Calculated properties

1. (11-20) rhombohedral CsCrTe2 surface (space group R-3m), slab thickness = 8.3 Å: DFT (PBEsol) max. atomic spin moment ms 3.216 μB
2. trigonal Sc2CF2 (space group P-3m1), two-dimensional crystal, 4-layer-thick film: HSE06+D3 theoretical smallest direct gap 2.394 eV
3. (001) tetragonal Hf2Ir surface (space group I4/mmm), slab thickness = 15.6 Å: DFT-LDA (remark: doubtful: it includes the strain energy of another functional's geometry) E_surf 2.28 J m-2
4. MgLaPdSi2 (space group I-4m2), (100) surface, 12.5 Å film: DFT (PBEsol) (remark: doubtful) N(E) within ~0.2 eV of EF 0.358 states/eV per atom
5. RbSbTe2 (space group R3m), neutral Sb interstitial, 28-atom cell, from the pure elements: DFT (PBEsol) formation energy 1.96 eV
6. Mg4Ag3In (space group P4/mmm): r2SCAN meta-GGA N(E) within ~0.4 eV of EF 0.254 states/eV per atom
7. (100) tetragonal ZrRhAu surface (space group I4mm), slab thickness = 8.5 Å: PET-OMAD-S (machine-learned potential) E_surf 2.02 J m-2
8. La6IrCo (space group R-3), Ni substituting for Co, 1 in 4: HSE06 hybrid DFT N(E) within ~0.4 eV of EF 0.904 states/eV per atom